Simulation summary

A Ga atom (bonded to 5 O at 1.90 to 1.99 Å) in low-density a-InGaZnO<sub>4</sub> (ρ = 4.75 g/cm³) (defect-free quenched configuration #5) was studied in r2SCAN with semicore states (remark: such values missed their lab check; a learned potential made the glass), where its ⁷¹Ga quadrupolar coupling constant C_Q equals 11.9 MHz. Within transition-state theory on optB88-vdW//r2SCAN+rVV10, the reaction O-H* + MoCp2H2 → O-MoH2(C5H5)* + CpH (MoCp2H2 = bis(cyclopentadienyl)dihydridomolybdenum) on a-WO<sub>3</sub> surface (4.1 OH nm⁻²) representing the native oxide of tungsten (A = 1.46 nm², P = 10 Pa) (remark: not checked against measurements; one patch of a glass that a learned potential made) is found to have an Arrhenius activation energy for product desorption into the gas phase at 250 °C of 1.10 eV and a lg(k<sub>des</sub>/s⁻¹) for gaseous product desorption, T = 250 °C of 8.4. Within ωB97M-V//ωB97X-D3(BJ), the gas-phase dissociation P(NMe2)⁺ → P⁺ + NMe2 (remark: not checked against measurements) is found to have a ΔE<sub>diss</sub>(0 K) of 6.37 eV. Within DFT (r2SCAN), O interstitial at the asymmetric Σ75 (3 -4 0)/(2 -11 10) grain boundary in bcc Mo (52.2°) (142 sites prescreened with a machine-learned potential, this one at rank 1 from the most stable, 0.67 solute atoms per square nanometre) is found to have a smallest distance between an oxygen atom and any molybdenum atom of 2.05 angstrom, a Q<sub>Bader</sub> of solute O of -1.24 e and a Voronoi cell volume of the O solute of 12.0 Å^3. Ordered Ti-for-Ge substitution (1 per 16 Ge sites) in Ge (space group Fd-3m) (neutral Ge<sub>15</sub>Ti supercell, space group F-43m, uniaxial tension along [111], all other stress components relaxed) was studied in HSE06 on r2SCAN geometries (remark: on a coarse k-mesh that may miss the band edges), where its energy gap E<sub>g</sub> at the strain where the r2SCAN stress is largest (top of the filled states to bottom of the empty states, vanishing if the solute adds free electrons or holes) equals 0.00 eV. Within RPBE on rescaled r2SCAN geometries, a freestanding 2.28 nm (001) film of tantalum phosphide TaP (space group I4<sub>1</sub>md) (16-atomic-layer slab, asymmetrically terminated, topmost layer Ta, 300 K, J ∥ lower-σ in-plane <100> axis) (remark: not checked against measurements; functionals differ widely on its moments) is found to have a conductance per unit width in the ballistic limit (Fermi energy shifted by -0.2 eV) of 10.5 G₀/nm, a conductance per unit width in the ballistic limit (Fermi energy shifted by -0.1 eV) of 9.60 G₀/nm, a conductance per unit width in the ballistic limit (Fermi energy shifted by +0.1 eV) of 6.61 G₀/nm and a conductance per unit width in the ballistic limit (Fermi energy shifted by +0.2 eV) of 5.02 G₀/nm. Within PBEsol on HSE06 geometries, Si on Hf's site in monoclinic HfO2 (space group P21/c) (charge +1, spin 1/2, about C1 symmetry, nucleus: Hf with 7 O at 2.03 to 2.27 Å, 2.15 Å from the atom with the most spin) (remark: the isotropic part lacks core polarization) is found to have an A<sub>iso</sub>(¹⁷⁷Hf) of -6.95 MHz and an axial part (A∥ − A<sub>iso</sub>)/2 of the ¹⁷⁷Hf hyperfine tensor of 0.69 MHz. Within rev-vdW-DF2, the reaction SiH* → H* + Si* on Ni/Si-terminated NiSi(010) (axes b < a < c) (remark: this method missed its lab check) is found to have a barrier height from the adsorbed reactant to the transition state of 0.12 eV. an isolated neutral V–Co atom pair (unrestricted formalism, lowest electronic state obtained) was studied in scalar-relativistic r2SCAN (remark: spin-contaminated, so the true ground state's may differ), where its net number of unpaired electrons at 0.25 Å equals 0.00, its net number of unpaired electrons at 0.3 Å equals 0.00 and its net number of unpaired electrons at 1.8 Å equals 2. The reaction Hf(NMe2)4 → C8H23HfN4* + H* (by C-H scission, on the surface's metal atoms; Hf(NMe2)4 = tetrakis(dimethylamido)hafnium) at a full inhibitor layer of butylphosphonic acid (bound by BuPO3H2 → PC4H10O3* + ½ H2; 5.6 per nm²), less one molecule per cell, on TiN(100) (clean surface) (A = 1.78 nm², P = 10 Pa) was studied in transition-state theory on optB88-vdW//r2SCAN+rVV10 (remark: not checked against measurements; from a constrained structure, not a true saddle; the final products' energy is unknown; with estimated vibrations), where its log10(net TOF / s⁻¹) at 150 °C, without competing reactions equals -42.2, its log10(net TOF / s⁻¹) at 250 °C, without competing reactions equals -35.6 and its log10(net TOF / s⁻¹) at 350 °C, without competing reactions equals -31.0. the reaction SiBrI3* → SiBrI2* + I* on Si-terminated C54-TiSi2(111) was studied in RPBE//rev-vdW-DF2 (remark: not checked against measurements), where its ΔE<sub>rxn</sub> (species adsorbed separately) equals -1.02 eV. the gas-phase reaction InH3(NH3) → InH3 + NH3 was studied in a collision-limit estimate on ωB97M(2)//PBE0-D3(BJ) (remark: not checked against measurements), where its upper-limit estimate of log10(k<sub>∞</sub> / s⁻¹) at T = 200 °C equals 8.1, its upper-limit estimate of log10(k<sub>∞</sub> / s⁻¹) at T = 300 °C equals 9.5 and its upper-limit estimate of log10(k<sub>∞</sub> / s⁻¹) at T = 400 °C equals 10.4. SiGe (F-43m) with Sb on 3.7% of the Ge sites (8.7×10²⁰ cm⁻³) (ordered alloy, periodic array of neutral dopants, at the undoped r2SCAN lattice, no spin-orbit coupling) was studied in TASK on r2SCAN geometries (remark: the same calculation in HSE06 missed its lab check), where its calculated bandgap shift upon doping, measured between the host-like band edges equals -0.036 eV. Within B2GP-PLYP-D3(BJ)//ωB97X-D3(BJ), the gas-phase dissociation ZnEt(OtBu) → ZnEt + OtBu (remark: not checked against measurements) is found to have an energy required to break the bond at T = 0 K of 3.85 eV. Within RPBE on rev-vdW-DF2 geometries, one Ag atom on free-standing monolayer 1H-TaS2 with one Ta vacancy (remark: not checked against measurements; a trap on the path costs more to leave; leaving the opening costs more) is found to have an E<sub>b</sub> for penetration through the sheet, from the landing site of 0.22 eV. Within RPBE, tantalum diffusion along the (10-11)[1-210] symmetric tilt grain boundary in hexagonal close-packed ruthenium (remark: the same calculation in r2SCAN missed its lab check) is found to have a ΔE for moving the solute from its most stable bulk Ru site to the segregation site (negative = downhill) of -0.35 eV. Within transition-state theory on r2SCAN+rVV10, H2O adsorbed on a full inhibitor layer of hexafluoroacetylacetone (enol) (bound by Hhfac + NH2* → C5HO2F6* + NH3; 1.7 per nm²) on amorphous Si<sub>3</sub>N<sub>4</sub> film surface with NH<sub>2</sub> and NH site densities of 4.3 and 4.3 nm⁻², respectively (1.16 nm² surface unit cell) (remark: this method missed its lab check on layers' densities and losses; one patch of a glass that a learned potential made; the slab has a lower form) is found to have an activation energy for molecular desorption from the Arrhenius equation at 250 °C of 0.26 eV, a log10 of the frequency factor for molecular desorption in s⁻¹ at 250 °C of 15.1, a log10 of the molecular desorption rate constant in s⁻¹ at 150 °C of 12.0, a log10 of the molecular desorption rate constant in s⁻¹ at 250 °C of 12.6 and a log10 of the molecular desorption rate constant in s⁻¹ at 350 °C of 13.0. Within HSE06 on r2SCAN geometries, an In atom (neighbours O at 2.08, 2.15, 2.16, 2.20, 2.23 and 2.28 Å; nearest metal In at 3.18 Å; 4.67 Å from the defect) at an O vacancy (charge +1; the missing O was bonded to 1 In and 3 Zn; nearest metals In at 1.8 Å, Zn at 1.9 Å, Zn at 2.2 Å, Zn at 2.6 Å and Zn at 3.3 Å) in amorphous InZnO_x (In/Zn = 1/1) (remark: not checked against measurements; a learned potential made the glass; it may ionize in a larger cell; this method's Ga and In couplings were 30 to 70% too small in two measured radicals; the isotropic part lacks core polarization; this form is never the stable one in HSE06) is found to have an isotropic hyperfine interaction with the indium-115 nucleus of 75.3 MHz, a ¹¹⁵In A-tensor principal value (smallest by absolute value) of 71.1 MHz, a ¹¹⁵In HFCC (intermediate-magnitude principal component) of 71.9 MHz and a ¹¹⁵In HFCC (largest-magnitude principal component) of 83.0 MHz. Within LAK ΔSCF on r2SCAN geometries, a Zn atom (with a share of the trapped electrons; neighbours O at 1.92 and 1.93 Å; nearest metal Zn at 2.44 Å; 4.16 Å from the defect) at interstitial H (charge -1; as a hydroxyl; nearest metals Ga at 2.4 Å, Zn at 2.4 Å, Zn at 2.7 Å, Zn at 3.1 Å and Zn at 3.2 Å) in amorphous GaZnO_x (Ga/Zn = 1/1) (remark: not checked against measurements; a learned potential made the glass; metals trap two of the electrons, and in HSE06 such forms are almost never as stable as charge +1; includes a lasting rearrangement of the glass; without the cell's charged background, about 0.2 eV higher per unit of positive charge) is found to have a Zn 2p binding energy relative to the average for zinc in the defect-free film of 0.34 eV. the Σ7 (111) twist grain boundary in fluorite NiSi2 was studied in DFT (r2SCAN), where its radius of the largest interstitial hole, to the nearest nucleus equals 2.32 angstrom. intermetallic LaNiSn (space group Pnma) (crystal structure from r²SCAN, cell edges b, c, a in order of increasing length) was studied in LAK, where its average Fermi velocity equals 3.30 ×10⁵ m/s. Within PBE0-D3(BJ) on r2SCAN+rVV10 geometries, the reaction Si-N + H2O → Si-OH + H-N of one molecule with one Si-N bond in non-crystalline Hf<sub>2</sub>Si<sub>2</sub>O<sub>5</sub>N<sub>2</sub> (one site chosen for a low TS energy: bond length 1.69 Å, Si under attack bound to 3 O and 1 N, departing N bound to 1 Si and 3 Hf at 95°, 97° and 138° from the bond) (remark: barely checked against measurements; a learned potential made the glass; other bonds change too; probably about 0.2 eV too low, to judge by coupled cluster on molecules; the search is unsure in glasses with a metal; includes the molecule's move from another atom, where it may react more easily; the attacked bond doesn't fully break) is found to have an activation energy E<sub>a</sub> from the lowest-energy pre-reaction state at the bond of 0.84 eV. Within r2SCAN-D4/SMD//B3LYP-D4, Si-O bond breaking by HCl(aq) in SiO<sub>2</sub> modeled as a SiF<sub>3</sub>-OSiH<sub>3</sub> cluster (extra explicit H2O: 3, etchant: 1 mol/L, preassociated, mechanism: associative) (remark: this method missed its lab check) is found to have a ΔG(separated reactants → adduct IM3) at 25 °C of 54.4 kJ mol⁻¹, a Gibbs free energy of TS4 (Si–O cleavage and H transfer) relative to the separated reactants at 25 °C of 79.3 kJ mol⁻¹ and a relative Gibbs energy of the post-reaction complex (25 °C, separated reactants as zero) of 52.1 kJ mol⁻¹. the gas-phase reaction Hf(NHMe)(NMe2)3 → HfH(NMe2)3 + HN=CH2 was studied in transition-state theory on PBE0-D3(BJ) (remark: not checked against measurements; the saddle lies below the separated products), where its log10 of the high-pressure-limit rate constant in s⁻¹ at 200 °C equals -8.9, its log10 of the high-pressure-limit rate constant in s⁻¹ at 300 °C equals -5.2 and its log10 of the high-pressure-limit rate constant in s⁻¹ at 400 °C equals -2.5. Within r2SCAN+rVV10, a C atom (in C9H21O3Ti; bonded to 3 H and C; one of 6 alike) of the adsorbed product of the step O-H* + Ti(OiPr)4 → O-Ti(OiPr)3* + iPrOH on hydroxylated α-Al2O3(0001), with 15.3 bridging OH per nm² (coverage 0.73 per nm²) (remark: the product may have lower forms) is found to have a bond length d(C-H) of 1.09 angstrom, a bond distance R(C–C) of 1.52 angstrom and a height above the topmost non-hydrogen atom of the adsorbate-free surface of 3.4 angstrom. an isolated neutral Hf–Ta atom pair (unrestricted formalism, lowest electronic state obtained) was studied in scalar-relativistic r2SCAN, where its net number of unpaired electrons at 0.9 Å equals 1, its net number of unpaired electrons at 1 Å equals 1, its net number of unpaired electrons at 1.1 Å equals 1, its net number of unpaired electrons at 1.2 Å equals 1, its net number of unpaired electrons at 1.3 Å equals 1 and its net number of unpaired electrons at 1.4 Å equals 1. P42/nmc tetragonal Hf<sub>0.5</sub>Zr<sub>0.5</sub>O<sub>2</sub>, La on 6.25% of cation sites, compensating O vacancies on 1.56% of O sites (0% biaxial strain relative to the polar phase's (111) plane, lowest-energy orientation for this phase, one Hf<sub>15</sub>Zr<sub>15</sub>La<sub>2</sub>O<sub>63</sub> SQS cell) was studied in r2SCAN+rVV10 (remark: the tetragonal cell is distorted, and is tetragonal only on average), where its mean Born effective charge on La atoms equals 4.27 e, its mean Born effective charge on Hf atoms equals 5.25 e, its mean Born effective charge on Zr atoms equals 5.36 e and its mean Born effective charge on O atoms equals -2.66 e. Within rev-vdW-DF2//r2SCAN+rVV10, the etch step ClF3(g) → Cl (on 3 Ta) + 3 F (each on 3 Ta) (ClF3 breaking its Cl-F bond) on clean Ta(110) (surface unit cell of 1.23 nm²) (remark: not checked against measurements) is found to have an energy of the product relative to the separated reactants of -14.66 eV. Within TASK on r2SCAN geometries, In-substituted Si<sub>3</sub>Ge (P-4m2, 2.08% of Si atoms replaced, dopant density 7.5×10²⁰ cm⁻³) (ordered alloy, periodic array of neutral dopants, site beside 2 Si and 2 Ge, at the undoped r2SCAN lattice, site symmetry mm2, no spin-orbit coupling) (remark: not checked against measurements; another form is close in energy, and other methods may prefer it) is found to have an energy of the conduction valley at 0.33 of the way from Γ to Z relative to the band edge (undoped host) of 0.254 eV and a change on doping in the energy of the conduction valley at 0.33 of the way from Γ to Z relative to the band edge of 0.006 eV. the elementary step Si<sub>2</sub>Cl<sub>6</sub>* + * → SiCl<sub>2</sub>SiCl<sub>3</sub>* + Cl* on NbSi<sub>2</sub>(10-12) with Si termination was studied in rev-vdW-DF2 (remark: this method missed its lab check), where its barrier height from the adsorbed reactant to the transition state equals 0.29 eV and its apparent activation barrier, referenced to the gas-phase reactant equals -0.23 eV. The antiphase boundary on (110) in GaSb (space group F-43m) (repeated every 30 Å) was studied in DFT (r2SCAN) (remark: not checked against measurements), where its calculated band-gap shrinkage equals 0.172 eV, its VBM shift relative to the perfect crystal equals 0.160 eV and its conduction band offset relative to the perfect crystal (positive upward) equals -0.012 eV. Within rev-vdW-DF2//r2SCAN+rVV10, RuO4 adsorbed on a full inhibitor layer of 1,2,4-triazole (bound by triazole + OH* → C2H2N3* + H2O; 3.4 per nm²), less one molecule per cell, on amorphous SiO2 with 4.1 OH per nm² (1.45 nm² cell) (remark: not checked against measurements; one patch of a glass that a learned potential made; the slab has a lower form) is found to have a ΔE<sub>ads</sub> for the molecularly adsorbed state (negative = stable) of -0.40 eV.